compound  symmetry  case  method  remark  result
orthorhombic AuIr5  Cmmm  (100) in-plane biaxial strain of +2%  MGGAC  -  density of states within about 0.2 eV of the Fermi level 1.259 states/eV per atom
trigonal Au2ScYSi2  P3m1  external pressure of 12 GPa  WC  -  density of states within about 0.2 eV of the Fermi level 0.358 states/eV per atom
tetragonal Ni2Pt3Pd2  I4mm  -  HISS  -  density of states within about 0.2 eV of the Fermi level 0.511 states/eV per atom; spin polarisation near the Fermi level -56.93 %; largest spin moment on one atom 1.088 μB
cubic IrCo2Nb  Fm-3m  keeping the NbCo2Al lattice  AM05+SOC  -  density of states within about 0.2 eV of the Fermi level 1.911 states/eV per atom; largest spin moment on one atom 0.926 μB; largest orbital moment on one atom, in size 0.135 μB
trigonal Au2PbBaAs2  P-3m1  (11-20) in-plane biaxial strain of -0.8%  LDA  -  density of states within about 0.2 eV of the Fermi level 0.158 states/eV per atom
trigonal Ge3SSe3Te2  P3m1  (0001) in-plane biaxial strain of -1.2%  optB88-vdW  -  density of states within about 0.2 eV of the Fermi level 0.532 states/eV per atom
Cu5Zn4In  P4/mmm  +0.8% uniaxial strain along [110]  r2SCAN+SOC  -  density of states within about 0.2 eV of the Fermi level 0.223 states/eV per atom
tetragonal Pb4MnNi3La2  P-4m2  -  MS-B86bl  not the ground state  density of states within about 0.2 eV of the Fermi level 0.628 states/eV per atom; largest spin moment on one atom 3.989 μB
orthorhombic Mo2W3  Fmmm  -  MS2  -  density of states within about 0.2 eV of the Fermi level 0.501 states/eV per atom
tetragonal Ru4WTi5  P4/mmm  keeping the V5WRu4 lattice  MS1  -  density of states within about 0.2 eV of the Fermi level 0.435 states/eV per atom
hexagonal Ni3ScSi2  P6/mmm  keeping the YNi3Si2 lattice  BEEF-vdW  -  density of states within about 0.2 eV of the Fermi level 0.791 states/eV per atom; largest spin moment on one atom 0.000 μB
KTcCl6  R-3m  -  GAM  -  density of states within about 0.2 eV of the Fermi level 1.411 states/eV per atom
tetragonal AlCo3Ti2  P4/mmm  (001) in-plane biaxial strain of -0.75%  PBEsol  -  density of states within about 0.2 eV of the Fermi level 0.801 states/eV per atom; spin polarisation near the Fermi level 20.96 %; largest spin moment on one atom 0.833 μB; magnetocrystalline anisotropy (positive for an easy axis) -0.003 meV/atom; magnetocrystalline anisotropy per volume (positive for an easy axis) -0.045 MJ/m³; orbital moment of the most magnetic element 0.019 μB
cubic ZnLa3O  Pm-3m  -  r2SCAN+rVV10  -  density of states within about 0.2 eV of the Fermi level 0.663 states/eV per atom
rhombohedral Al4Cu2Ti  R-3m  -  TM  -  density of states within about 0.2 eV of the Fermi level 0.329 states/eV per atom
Ni2Al3  I4/mmm  +2.4% uniaxial strain along [100]  N12  -  density of states within about 0.2 eV of the Fermi level 0.252 states/eV per atom; energy relative to the unstrained cell 2.813 meV/atom; uniaxial stress, positive in tension 3.392 GPa
hexagonal ScTi2N  P6_3/mmc  keeping the Zr2ScN lattice  PBEsol  doubtful: the cells may be in different spin or electronic states, so their differences needn't come from the stated change  density of states within about 0.2 eV of the Fermi level 1.427 states/eV per atom
orthorhombic VMo3WC5  Amm2  -  LAK  -  density of states within about 0.2 eV of the Fermi level 0.374 states/eV per atom
tetragonal CuPt5P  P4/mmm  keeping the Pt5AgP lattice  LDA (VWN)  -  density of states within about 0.2 eV of the Fermi level 0.824 states/eV per atom
YMn2Co2  I4/mmm  on the lattice of YTi2Co2  PBEsol  -  density of states within about 0.2 eV of the Fermi level 1.511 states/eV per atom; spin polarisation near the Fermi level 33.88 %; largest spin moment on one atom 2.783 μB
tetragonal Pd2Ti  I4/mmm  -  TASK  -  density of states within about 0.2 eV of the Fermi level 0.605 states/eV per atom; mean Fermi velocity 3.638 10⁵ m/s
cubic NiCo4Ti  F-43m  -  mBEEF  doubtful  density of states within about 0.2 eV of the Fermi level 1.079 states/eV per atom; spin polarisation near the Fermi level -69.22 %; largest spin moment on one atom 1.678 μB
tetragonal CuMn4V5  P4/mmm  external pressure of 6 GPa  optB86b-vdW  -  density of states within about 0.2 eV of the Fermi level 0.569 states/eV per atom
Cu3Al5  Pmmm  -  LDA  -  density of states within about 0.2 eV of the Fermi level 0.334 states/eV per atom